Calculated properties

CaLaPdAu [Amm2, orthorhombic] was studied in r2SCAN, where its absorption cross section per particle volume (C$_{abs}$/V) for a small sphere immersed in water, 400 to 700 nm equals 23 μm²/μm³ and its absorption cross section per particle volume (C$_{abs}$/V) for a small sphere immersed in water, 700 to 1350 nm equals 8.6 μm²/μm³.
Within r2SCAN, SrMg$_3$Pd [Pm$\bar{3}$m, cubic] is found to have an absorption cross section per particle volume (C$_{abs}$/V) for a small sphere immersed in water, 400 to 700 nm of 25 μm²/μm³ and an absorption cross section per particle volume (C$_{abs}$/V) for a small sphere immersed in water, 700 to 1350 nm of 10 μm²/μm³.
Within r2SCAN, Pd$_6$Sn$_2$Ge [P$\bar{6}$2m, hexagonal] is found to have an absorption cross section per particle volume (C$_{abs}$/V) for a small sphere immersed in water, 400 to 700 nm of 16 μm²/μm³ and an absorption cross section per particle volume (C$_{abs}$/V) for a small sphere immersed in water, 700 to 1350 nm of 5.8 μm²/μm³.
Y2Rh5AlB2 [P4/mbm] was studied in r2SCAN, where its absorption cross section per particle volume (C$_{abs}$/V) for a small sphere immersed in water, 400 to 700 nm equals 14 μm²/μm³ and its absorption cross section per particle volume (C$_{abs}$/V) for a small sphere immersed in water, 700 to 1350 nm equals 6.4 μm²/μm³.
Within r2SCAN, LaScMgGa [F$\bar{4}$3m, cubic] is found to have an absorption cross section per particle volume (C$_{abs}$/V) for a small sphere immersed in water, 400 to 700 nm of 14 μm²/μm³ and an absorption cross section per particle volume (C$_{abs}$/V) for a small sphere immersed in water, 700 to 1350 nm of 4.2 μm²/μm³.
Ni$_4$Rh$_5$ [I4/mmm, tetragonal] was studied in r2SCAN, where its absorption cross section per particle volume (C$_{abs}$/V) for a small sphere immersed in water, 400 to 700 nm equals 9.2 μm²/μm³ and its absorption cross section per particle volume (C$_{abs}$/V) for a small sphere immersed in water, 700 to 1350 nm equals 2.4 μm²/μm³.
Sr$_3$NiGa$_{10}$ [Pmmm, orthorhombic] was studied in r2SCAN, where its absorption cross section per particle volume (C$_{abs}$/V) for a small sphere immersed in water, 400 to 700 nm equals 15 μm²/μm³ and its absorption cross section per particle volume (C$_{abs}$/V) for a small sphere immersed in water, 700 to 1350 nm equals 6.5 μm²/μm³.
Hf$_2$In$_2$C [R$\bar{3}$m, rhombohedral] was studied in r2SCAN, where its absorption cross section per particle volume (C$_{abs}$/V) for a small sphere immersed in water, 400 to 700 nm equals 14 μm²/μm³ and its absorption cross section per particle volume (C$_{abs}$/V) for a small sphere immersed in water, 700 to 1350 nm equals 5.5 μm²/μm³.
Within r2SCAN, TiNiRhAu [Pmmm, orthorhombic] is found to have an absorption cross section per particle volume (C$_{abs}$/V) for a small sphere immersed in water, 400 to 700 nm of 7.0 μm²/μm³ and an absorption cross section per particle volume (C$_{abs}$/V) for a small sphere immersed in water, 700 to 1350 nm of 1.8 μm²/μm³.
Ni$_3$PdSe$_8$ [C2/m, monoclinic] was studied in r2SCAN+rVV10, where its absorption cross section per particle volume (C$_{abs}$/V) for a small sphere immersed in water, 400 to 700 nm equals 19 μm²/μm³ and its absorption cross section per particle volume (C$_{abs}$/V) for a small sphere immersed in water, 700 to 1350 nm equals 4.7 μm²/μm³.
Within r2SCAN, BaZnSn [P6$_3$/mmc, hexagonal] is found to have an absorption cross section per particle volume (C$_{abs}$/V) for a small sphere immersed in water, 400 to 700 nm of 14 μm²/μm³ and an absorption cross section per particle volume (C$_{abs}$/V) for a small sphere immersed in water, 700 to 1350 nm of 4.0 μm²/μm³.
Within r2SCAN, SrCoNi [Imma, orthorhombic] is found to have an absorption cross section per particle volume (C$_{abs}$/V) for a small sphere immersed in water, 400 to 700 nm of 20 μm²/μm³ and an absorption cross section per particle volume (C$_{abs}$/V) for a small sphere immersed in water, 700 to 1350 nm of 5.0 μm²/μm³.
Sc4AuAl3 [P4/mmm] was studied in r2SCAN, where its absorption cross section per particle volume (C$_{abs}$/V) for a small sphere immersed in water, 400 to 700 nm equals 17 μm²/μm³ and its absorption cross section per particle volume (C$_{abs}$/V) for a small sphere immersed in water, 700 to 1350 nm equals 4.6 μm²/μm³.
CaMnBi$_2$ [P4/nmm, tetragonal] was studied in r2SCAN+rVV10, where its absorption cross section per particle volume (C$_{abs}$/V) for a small sphere immersed in water, 400 to 700 nm equals 15 μm²/μm³ and its absorption cross section per particle volume (C$_{abs}$/V) for a small sphere immersed in water, 700 to 1350 nm equals 8.7 μm²/μm³.
Sc$_5$MgIr$_4$ [P4/mmm, tetragonal] was studied in r2SCAN, where its absorption cross section per particle volume (C$_{abs}$/V) for a small sphere immersed in water, 400 to 700 nm equals 22 μm²/μm³ and its absorption cross section per particle volume (C$_{abs}$/V) for a small sphere immersed in water, 700 to 1350 nm equals 4.6 μm²/μm³.
Within r2SCAN, Sr2Au2Ge3 [Cmcm] is found to have an absorption cross section per particle volume (C$_{abs}$/V) for a small sphere immersed in water, 400 to 700 nm of 13 μm²/μm³ and an absorption cross section per particle volume (C$_{abs}$/V) for a small sphere immersed in water, 700 to 1350 nm of 7.9 μm²/μm³.
Within r2SCAN, La$_2$Rh$_2$In$_3$ [C2/m, monoclinic] is found to have an absorption cross section per particle volume (C$_{abs}$/V) for a small sphere immersed in water, 400 to 700 nm of 15 μm²/μm³ and an absorption cross section per particle volume (C$_{abs}$/V) for a small sphere immersed in water, 700 to 1350 nm of 6.6 μm²/μm³.
Within r2SCAN, SrZrPd$_2$ [P4/mmm, tetragonal] is found to have an absorption cross section per particle volume (C$_{abs}$/V) for a small sphere immersed in water, 400 to 700 nm of 27 μm²/μm³ and an absorption cross section per particle volume (C$_{abs}$/V) for a small sphere immersed in water, 700 to 1350 nm of 5.6 μm²/μm³.
Within r2SCAN, Zn$_2$Ga$_{10}$Sn [Fmmm, orthorhombic] is found to have an absorption cross section per particle volume (C$_{abs}$/V) for a small sphere immersed in water, 400 to 700 nm of 2.9 μm²/μm³ and an absorption cross section per particle volume (C$_{abs}$/V) for a small sphere immersed in water, 700 to 1350 nm of 0.79 μm²/μm³.
Zr$_2$Ga$_2$Al [P4/mbm, tetragonal] was studied in r2SCAN, where its absorption cross section per particle volume (C$_{abs}$/V) for a small sphere immersed in water, 400 to 700 nm equals 11 μm²/μm³ and its absorption cross section per particle volume (C$_{abs}$/V) for a small sphere immersed in water, 700 to 1350 nm equals 4.3 μm²/μm³.
Within r2SCAN, Y2MgPt4Si3 [P-4m2] is found to have an absorption cross section per particle volume (C$_{abs}$/V) for a small sphere immersed in water, 400 to 700 nm of 24 μm²/μm³ and an absorption cross section per particle volume (C$_{abs}$/V) for a small sphere immersed in water, 700 to 1350 nm of 7.5 μm²/μm³.
HoCuAs2 [P4/nmm] was studied in r2SCAN, where its absorption cross section per particle volume (C$_{abs}$/V) for a small sphere immersed in water, 400 to 700 nm equals 16 μm²/μm³ and its absorption cross section per particle volume (C$_{abs}$/V) for a small sphere immersed in water, 700 to 1350 nm equals 6.0 μm²/μm³.
Within r2SCAN, Au$_6$Zn$_2$Al [C2/m, monoclinic] is found to have an absorption cross section per particle volume (C$_{abs}$/V) for a small sphere immersed in water, 400 to 700 nm of 18 μm²/μm³ and an absorption cross section per particle volume (C$_{abs}$/V) for a small sphere immersed in water, 700 to 1350 nm of 2.8 μm²/μm³.
Within r2SCAN, MgIrB4 [Pbam] is found to have an absorption cross section per particle volume (C$_{abs}$/V) for a small sphere immersed in water, 400 to 700 nm of 9.4 μm²/μm³ and an absorption cross section per particle volume (C$_{abs}$/V) for a small sphere immersed in water, 700 to 1350 nm of 4.9 μm²/μm³.